First-principles data

| Formula | Space group | System | Method | Remark | Result |
|---|---|---|---|---|---|
| fluorine incorporated in place of oxygen in a low-density amorphous InGaZnO4 network (mass density 5.24 g/cm³) | - | O site with Ga, Zn and In neighbors at 1.91, 1.95 and 2.17 Å in the pristine host, Fermi level at the CBM, relative to ½F2 and ½O2 | HSE06 (relaxed in HSE06) | a learned potential made the glass; not checked against measurements; one site in one model | defect formation energy, q = +1 -0.42 eV; defect formation energy, q = -1 -0.31 eV |
| polar orthorhombic (Pca21) Hf0.5Zr0.5O2 with Ti on 6.25% of the cation sites | - | (001) film at -2% biaxial strain, one quasi-random Hf15Zr15Ti2O64 cell, uniform polarization reversal through the tetragonal structure | r²SCAN+rVV10 | this method missed its lab check; real films switch at far lower fields | intrinsic coercive field for forward switching, from the steepest slope of the energy path 13.9 MV/cm; homogeneous-switching coercive field from the path's steepest slope, backward 15.8 MV/cm |
| copper (Cu) | #225 | free-standing 1.14 nm thick (110) film, 9 ML thick | r2SCAN | - | optimized spacing between layers 1 and 2, counted from the top surface 1.138 angstrom; optimized spacing between layers 2 and 3, counted from the top surface 1.315 angstrom; optimized spacing between layers 3 and 4, counted from the top surface 1.255 angstrom |
| a-InGaO (In:Ga = 2:1) | - | Ga atom (bonded to 5 O; 2.57 Å from the defect) at interstitial H (charge -1; as H on metal; nearest metals In at 1.9 Å, In at 1.9 Å, Ga at 2.5 Å, Ga at 2.6 Å and In at 3.2 Å) | LAK on r²SCAN geometries | such values missed their lab check; a learned potential made the glass; usually not the lowest form at this charge; includes a lasting rearrangement of the glass | nuclear quadrupole coupling constant C_Q of ⁷¹Ga -12.6 MHz |
| H_i defect in amorphous In-Ga-Zn oxide, cation ratio In:Ga:Zn = 1:2:1 | - | 171-atom cell, configuration 6, Fermi energy at the conduction band edge, ½H2 reference | HISS | a learned potential made the glass; not checked against measurements; includes a lasting rearrangement of the glass | ΔEf of OH adjacent to two trapped electrons at its lowest-energy site (q = -1) -0.12 eV |
| transition state for the insertion reaction SiCl(CH3)3 + SiCl2 → CH3Si(CH3)2SiCl3 in the gas phase | - | singlet-state reaction | ωB97X-D3(BJ) | - | interatomic distance R(Si-Cl) of the cleaving bond 2.41 angstrom; MBO(Si–Cl) for the breaking bond 0.54; r_Si–Si (bond being formed) 2.60 angstrom; Mayer bond order of the forming Si-Si bond 0.55; interatomic distance R(Si-Cl) of the incipient bond 2.27 angstrom; Mayer bond order of the developing silicon–chlorine bond 0.72 |
| face-centered cubic iridium | - | r2SCAN-optimized geometry | r²SCAN with spin–orbit coupling + Boltzmann transport with a constant mean free path | the same calculation in r2SCAN missed its lab check; the mean Hall coefficient's sign depends on the scattering that is assumed | ordinary Hall coefficient R0 in the weak-field limit at 295 K (negative for electron-like carriers) -0.134 ×10⁻¹⁰ m³/C |
| a-SiO2 with a surface OH coverage of 4.1 per nm² | - | reaction [C2H3O2]* + Hf(MeCp)2Me(OMe) → Me* + [C2H3O2]Hf(MeCp)2(OMe) (Hf(MeCp)2Me(OMe) = methoxo(methyl)bis(methylcyclopentadienyl)hafnium) at a full inhibitor layer of acetic acid (bound by AcOH + OH* → C2H3O2* + H2O; 3.4 per nm²), less one molecule per cell,, simulation cell cross-section 1.45 nm² | ωB97M-V//r²SCAN+rVV10 | not checked against measurements; an unconfirmed saddle; one patch of a glass that a learned potential made; the slab has a lower form | saddle-point energy relative to the isolated reactants 0.97 eV; activation barrier from the adsorbed state 2.12 eV |
| thermal atomic layer deposition of NiSi on the Ni/Si-terminated NiSi(111) surface with sequential pulses of allyl(cyclopentadienyl)nickel and SiH3Cl | - | doses: 10 Pa for 2 s then 100 Pa for 10 s, with 5 s purges | a mean-field microkinetic model on optB88-vdW//rev-vdW-DF2 (worse than guessing on published processes) | this model missed its lab check; the model has no sink for the precursor's carbon, so any that stays limits growth; no growth of NiSi, with solid C favoured; that may be false, as this functional puts deposition too far uphill; not yet steady | net Ni growth per cycle at 100 °C 0.00 atoms/nm²; net Si growth per cycle at 100 °C 0.00 atoms/nm²; net Ni growth per cycle at 200 °C 0.020 atoms/nm²; net Si growth per cycle at 200 °C 0.015 atoms/nm²; net Ni growth per cycle at 300 °C 0.021 atoms/nm²; net Si growth per cycle at 300 °C 0.044 atoms/nm² |
| a-HfO2 with a surface OH coverage of 6.7 per nm² | - | reaction C4H9S* + H2 → BuSH + H* at a full inhibitor layer of butanethiol (bound by BuSH + OH* → C4H9S* + H2O; 3.3 per nm²), simulation cell cross-section 1.19 nm² | r²SCAN+rVV10 | one patch of a glass that a learned potential made | net Bader charge of the reacting S atom at the TS -0.29 e |
| unsupported (100) slab of rutile SnO2 (space group P42/mnm) containing 2 cation layers | - | zero adsorbate coverage | r²SCAN on r²SCAN+rVV10 geometries | not checked against measurements | surface energy σ (mean of both faces) 1.44 J/m^2; energy relative to bulk rutile (P42/mnm) 1368.8 meV per cation; magnitude of the vacuum-level offset between the two faces 0.00 eV |
| bare Al(111) | - | N atom (bonded to 3 Al of the surface) of adsorbed atomic N, coverage 0.91 per nm² | r²SCAN ΔSCF on r²SCAN+rVV10 geometries | not checked against measurements | N 1s BE shift from N with 3 bonded H neighbors in NH3 vapor (WF of the adsorbate-free surface added) -5.93 eV; initial-state (IS) shift of the N 1s core-electron binding energy from that of N attached to 3 H in gaseous NH3, corrected by adding the adsorbate-free surface's work function -0.59 eV; screening contribution to the N 1s binding energy shift with respect to N bound to 3 H in gaseous NH3, with the work function of the adsorbate-free surface added -5.34 eV |
| the gas-phase dissociative electron attachment e⁻ + MoO2(Me-amd) → MoO2⁻ + Me-amd | - | Me-amd: N,N'-dimethylacetamidinato | ωB97M-V//ωB97X-D3(BJ) | not checked against measurements | thermochemical threshold Eth(0 K) 3.00 eV |
| atomic oxygen adsorbed as a layer on Ru(10-15) | - | cell cross-section 1.35 nm^2 | rev-vdW-DF2 | the surface itself rearranges | average formation energy per adsorbate at a coverage of 21.4 nm⁻², relative to gas-phase O2 -1.77 eV |
| amorphous-phase Al2SiO5 | - | reaction Al-O + H2O → Al-OH + H-O of one molecule with one Al-O bond, at one 1.87 Å bond picked as typical, with the attacked Al bonded to 5 O, and the leaving O to 4 Al at angles of 84°, 123° and 138° to the bond, with the molecule beside it, before it reacts | r²SCAN+rVV10 | a learned potential made the glass; other bonds change too | r(Al_attacked–O_leaving) 1.85 angstrom; Al–O_mol distance at the attacked Al 3.30 angstrom; distance between the O of the molecule and the transferred H 1.00 angstrom; O(leaving)–H(transferred) distance 2.44 angstrom |
| reaction Rh(acac)(CO)2* → Rh(CH3C(O)CHC(CH2)O)(CO)2* + H* on Rh(111) precovered with 5.1 O per nm² | - | 1.57 nm² cell, acac: acetylacetonate | harmonic transition-state theory on optB88-vdW//rev-vdW-DF2 | the same calculation in rev-vdW-DF2 missed its lab check on clean surfaces' barriers; may be too fast, as any rise to the separated fragments isn't counted | log10 of the forward rate constant in s⁻¹ at 200 °C 7.6; log10 of the forward rate constant in s⁻¹ at 300 °C 8.4; log10 of the forward rate constant in s⁻¹ at 400 °C 9.0; common logarithm of the reaction probability per surface collision from the gas phase at 300 °C, layer blocking not included 0.0 |